Computed values

formula; case; functional; shortest O–Ti bond [Å]; d_max(O–Ti) [Å]; interatomic distance of the O-Zr bond (substrate to adsorbate) [Å]
TiO2(101) (anatase, clean surface); "surface O atom (bonded to 3 Ti, and to Zr of the adsorbate; 0.8 Å below the adsorbate-free surface's top heavy atom) beside intact adsorbed ZrCl4, coverage 0.86 per nm²"; r2SCAN+rVV10; 1.96; 2.04; 2.79